Simulation summary

3C-silicon carbide [F-43m], Cr_i by DD-RSH-CAM (remark: a lower state may be missing; this method missed its lab check on levels) -> zero-phonon line (ZPL) for electron capture at q = +2 1.55 eV, reorganization energy for electron capture by the q = +2 defect 0.33 eV, avg. phonon energy (e⁻ capture at q = +2) 94 meV, lower-bound Huang-Rhys factor for capture of an electron by the defect with charge +2 3.6, classical activation energy for non-radiative electron capture by a centre of charge +2 1.11 eV, vertical emission energy for radiative electron capture by the +2 state 1.22 eV
HfZrO4 [P21], N on O's site, an ordered alloy, on the 2a site with 2 Zr + 1 Hf + 1 O neighbours at a mean 2.21 Å by r²SCAN with HSE06 band edges (remark: this method missed its lab check on levels) -> zero-phonon line (ZPL) for electron capture at q = 0 3.52 eV, reorganization energy for electron capture by the q = 0 defect 1.05 eV, avg. phonon energy (e⁻ capture at q = 0) 54 meV, lower-bound Huang-Rhys factor for capture of an electron by the defect with charge 0 19.5, classical activation energy for non-radiative electron capture by a centre of charge 0 1.44 eV, photoluminescence linewidth at room temperature for recombination of a conduction-band electron with the defect in charge state 0 0.64 eV